Compound	Space group	Case	Method	Remark	Result
monoclinic Nb2Mo5	C2/m	(001) plane strained biaxially by +3%	r2SCAN meta-GGA	-	density of states within about 0.2 eV of the Fermi level 0.508 states/eV per atom; energy relative to the unstrained cell 38.01 meV/atom; mean in-plane stress, positive in tension 11.69 GPa
orthorhombic Nb3AlN	Cmcm	in the unit cell of Nb3GaN	DFT (PBEsol)	-	density of states within about 0.2 eV of the Fermi level 0.532 states/eV per atom; shear modulus (Hill average) 104.6 GPa; Young's modulus (Hill average) 271.0 GPa; Poisson's ratio (Hill average) 0.295; longitudinal speed of sound in a polycrystal 6.952 km/s; transverse speed of sound in a polycrystal 3.745 km/s
trigonal Tl2LiMnH6	P-3m1	pressure: 4 GPa	DFT-LDA	-	density of states within about 0.2 eV of the Fermi level 0.329 states/eV per atom; spin polarisation near the Fermi level -68.58 %; largest spin moment on one atom 1.371 μB; magnetocrystalline anisotropy (positive for an easy axis) -0.030 meV/atom; magnetocrystalline anisotropy per volume (positive for an easy axis) -0.509 MJ/m³; orbital moment of the most magnetic element 0.006 μB
h-TiAl2	-	(100) plane strained biaxially by +0.75%	optB86b-vdW	-	density of states within about 0.2 eV of the Fermi level 0.441 states/eV per atom
tetragonal RbGeTe2	I4/mcm	-	MS1	-	density of states within about 0.2 eV of the Fermi level 0.297 states/eV per atom
tetragonal Pt5CuP	P4/mmm	(001) plane strained biaxially by +1.5%	vdW-DF-C09	-	density of states within about 0.2 eV of the Fermi level 0.813 states/eV per atom; energy relative to the unstrained cell 6.632 meV/atom; mean in-plane stress, positive in tension 4.139 GPa
tetragonal Ni2Ge	P4/nmm	(001) plane strained biaxially by +1%	DFT (PBEsol)	-	density of states within about 0.2 eV of the Fermi level 0.280 states/eV per atom; energy relative to the unstrained cell 2.025 meV/atom; mean in-plane stress, positive in tension 2.687 GPa
orthorhombic TiW2Al6	C222	pressure: 6 GPa	r2SCAN meta-GGA	-	density of states within about 0.2 eV of the Fermi level 0.712 states/eV per atom
SnTe2	P63mc	-	r2SCAN meta-GGA	doubtful	density of states within about 0.2 eV of the Fermi level 0.327 states/eV per atom
tetragonal Ni5CdP	P4/mmm	in the unit cell of Ni5InP	r2SCAN meta-GGA	-	density of states within about 0.2 eV of the Fermi level 0.876 states/eV per atom; shear modulus (Hill average) 68.23 GPa; Young's modulus (Hill average) 181.7 GPa; elastic constant C11 247.8 GPa; elastic constant C12 160.4 GPa; elastic constant C13 135.7 GPa
rhombohedral TiSnPtSe6	R3	-	rev-vdW-DF2	-	density of states within about 0.2 eV of the Fermi level 0.304 states/eV per atom
CaPtPdGe2	I-4m2	-	DFT (PBEsol)	-	density of states within about 0.2 eV of the Fermi level 0.516 states/eV per atom; shear modulus (Hill average) 23.03 GPa; Young's modulus (Hill average) 64.26 GPa; elastic constant C11 153.2 GPa; elastic constant C12 52.86 GPa; elastic constant C13 89.81 GPa
hexagonal Co2Si	P6_3/mmc	-	r2SCAN meta-GGA	-	density of states within about 0.2 eV of the Fermi level 0.752 states/eV per atom
TiIr2Ga	Fm-3m	-	GAM	-	density of states within about 0.2 eV of the Fermi level 1.196 states/eV per atom; mean Fermi velocity 2.020 10⁵ m/s
Ta2TiMoSi4	Pmm2	+0.5% uniaxial strain along [010]	TM	-	density of states within about 0.2 eV of the Fermi level 0.419 states/eV per atom
Co3Ni2	P4/mmm	-	DFT (PBEsol)	-	density of states within about 0.2 eV of the Fermi level 1.112 states/eV per atom; spin polarisation near the Fermi level -72.58 %; shear modulus (Hill average) 120.8 GPa; Young's modulus (Hill average) 310.2 GPa; elastic constant C11 443.5 GPa; elastic constant C12 95.32 GPa